Simulation summary

Formula, Symmetry, Case, Functional, Remark, Result
rhombohedral Hg2Cd3Se5, R3m, ε_biax = -0.5% in the (10-10) plane, Stillinger-Weber (force field), -, strain energy 0.427 meV/atom; average of the two in-plane principal stresses (tension taken as positive) -0.493 GPa
Si2SnGe, Cc, "+2% uniaxial strain along [001], other dimensions held", GFN1-xTB (tight binding), -, strain energy 3.874 meV/atom; longitudinal stress in uniaxial tension (+) or compression (−) 2.482 GPa
SrZnCdF6, P312, "+2% biaxial strain in the (0001) plane, other dimensions held", CHGNet 0.3.0 (machine-learned potential), -, strain energy 5.462 meV/atom; average of the two in-plane principal stresses (tension taken as positive) 2.750 GPa
monoclinic Si4Ge3Sn, Cm, ε_biax = -3% in the (001) plane, PET-OMAD-S (machine-learned potential), -, strain energy 16.25 meV/atom; average of the two in-plane principal stresses (tension taken as positive) -3.769 GPa
orthorhombic Zn4BeSeTe4, Imm2, ε_biax = +1.5% in the (001) plane, PET-OMAD-S+D3(BJ) (machine-learned potential), -, strain energy 2.324 meV/atom; average of the two in-plane principal stresses (tension taken as positive) 1.025 GPa
rhombohedral ZrSHCl, R3m, "ε = +2.4% along [1-100], all other strain components zero", rVV10, -, strain energy 4.837 meV/atom; longitudinal stress in uniaxial tension (+) or compression (−) 3.622 GPa
CdHg3STe3, Amm2, "+1.6% biaxial strain in the (001) plane, other dimensions held", r2SCAN+D4, -, strain energy 4.747 meV/atom; average of the two in-plane principal stresses (tension taken as positive) 1.409 GPa
Cu4ZrS4, I-42m, -1.6% biaxial strain in the (110) plane, DFT-PBEsol, -, strain energy 4.680 meV/atom; average of the two in-plane principal stresses (tension taken as positive) -2.701 GPa
Ba2V2Se2OF2, I4/mmm, "+1.5% uniaxial strain along [100], other dimensions held", SevenNet-0 (machine-learned potential), not the ground state, strain energy 1.144 meV/atom; longitudinal stress in uniaxial tension (+) or compression (−) 1.188 GPa
monoclinic ThAg2K2S4, C2/m, +1.6% uniaxial deformation along [100], DFT-PBEsol, -, strain energy 1.436 meV/atom; longitudinal stress in uniaxial tension (+) or compression (−) 1.186 GPa
triclinic ZnK3F6, P-1, ε_biax = -3% in the (001) plane, HSE03, -, strain energy 3.889 meV/atom; average of the two in-plane principal stresses (tension taken as positive) -1.266 GPa
monoclinic Y2MgF8, C2/m, -1.5% uniaxial deformation along [010], r2SCAN+D3(BJ)-ATM, -, strain energy 1.782 meV/atom; longitudinal stress in uniaxial tension (+) or compression (−) -2.984 GPa
monoclinic Tl2Li2STe3, C2, ε_biax = -1% in the (001) plane, MACE-MPA-0 (machine-learned potential), -, strain energy 0.695 meV/atom; average of the two in-plane principal stresses (tension taken as positive) -0.353 GPa
tetragonal GaInB2N4, I-42m, ε_biax = +0.8% in the (110) plane, DFT-r2SCAN, -, strain energy 1.874 meV/atom; average of the two in-plane principal stresses (tension taken as positive) 4.390 GPa
orthorhombic InSc2YN4, Pmmm, ε_biax = +2.25% in the (010) plane, TM, -, strain energy 13.52 meV/atom; average of the two in-plane principal stresses (tension taken as positive) 7.590 GPa
tetragonal Al2Ru, I4/mmm, +2.25% uniaxial deformation along [001], PET-OMAD-S (machine-learned potential), -, strain energy 3.888 meV/atom; longitudinal stress in uniaxial tension (+) or compression (−) 3.931 GPa
hexagonal MoN2, P6_3/mmc, +1.6% uniaxial deformation along [1-100], DFT (LDA), -, strain energy 3.514 meV/atom; longitudinal stress in uniaxial tension (+) or compression (−) 7.539 GPa
hexagonal CdS, -, ε_biax = +4.5% in the (0001) plane, DFT-PBEsol, -, strain energy 27.57 meV/atom; average of the two in-plane principal stresses (tension taken as positive) 3.893 GPa
monoclinic Lu2Ac2Te5S, Cm, ε_biax = -1.6% in the (010) plane, DFT-PBEsol, -, strain energy 5.098 meV/atom; average of the two in-plane principal stresses (tension taken as positive) -1.649 GPa
Sn2GeSi5, P3m1, -1.6% biaxial strain in the (0001) plane, GFN1-xTB (tight binding), -, strain energy 5.216 meV/atom; average of the two in-plane principal stresses (tension taken as positive) -2.027 GPa
hexagonal Ga2Sb, P6_3/mmc, +1.2% uniaxial deformation along [0001], DFT-PBEsol, doubtful, strain energy 0.747 meV/atom
orthorhombic TaLaO4, Cmc2_1, ε_biax = -3% in the (100) plane, DFT-r2SCAN, -, strain energy 17.90 meV/atom; average of the two in-plane principal stresses (tension taken as positive) -7.228 GPa
B3 MgTe, -, +1.6% uniaxial deformation along [001], DFT-r2SCAN, -, strain energy 0.645 meV/atom; longitudinal stress in uniaxial tension (+) or compression (−) 0.398 GPa
Cu2Bi2O2SSe, P4mm, "+2.4% uniaxial strain along [001], other dimensions held", PBEsol+D3(BJ), -, strain energy 3.014 meV/atom; longitudinal stress in uniaxial tension (+) or compression (−) 2.694 GPa
monoclinic GeSiN2O, Cm, ε_biax = +0.5% in the (001) plane, DFT-PBEsol, -, strain energy 0.513 meV/atom; average of the two in-plane principal stresses (tension taken as positive) 1.333 GPa
BaCu2HfS4, I222, -1.2% uniaxial strain along [100], AM05, -, strain energy 0.718 meV/atom; longitudinal stress in uniaxial tension (+) or compression (−) -0.834 GPa
monoclinic In4BAs2PSb2, Cm, ε_biax = -2.4% in the (001) plane, r2SCAN+D3(BJ)-ATM, -, strain energy 10.89 meV/atom; average of the two in-plane principal stresses (tension taken as positive) -2.802 GPa
orthorhombic PbO, Imm2, ε_biax = +1.6% in the (001) plane, MACE-MPA-0 (machine-learned potential), -, strain energy 2.007 meV/atom; average of the two in-plane principal stresses (tension taken as positive) 0.857 GPa
trigonal Zn2Mg2SSe3, P3m1, +1% uniaxial deformation along [11-20], r2SCAN+D3(BJ)-ATM, -, strain energy 0.447 meV/atom; longitudinal stress in uniaxial tension (+) or compression (−) 0.609 GPa
wolframite-type MgWO4, P2/c, +0.8% biaxial strain in the (001) plane, PET-OMAD-S (machine-learned potential), -, strain energy 1.052 meV/atom; average of the two in-plane principal stresses (tension taken as positive) 1.895 GPa
monoclinic BiO2, C2/c, +3% uniaxial deformation along [001], DFT-r2SCAN, -, strain energy 3.233 meV/atom; longitudinal stress in uniaxial tension (+) or compression (−) 2.003 GPa
monoclinic HgCdSe2, Cm, "(001) plane strained biaxially by +1.5%, remaining dimensions unchanged", Stillinger-Weber (force field), -, strain energy 4.620 meV/atom; average of the two in-plane principal stresses (tension taken as positive) 1.722 GPa